First-principles data

PET-MAD corrected by r2SCAN, by classical dynamics run on Cs2Ag2SnS4 (Pccm), element: Ag, temperature: 600, vacancies: 0 (remark: the mean slope of a curved Arrhenius plot) finished: E_a for Ag diffusion (perfect lattice, DFT-corrected MLIP-MD) = 0.18 eV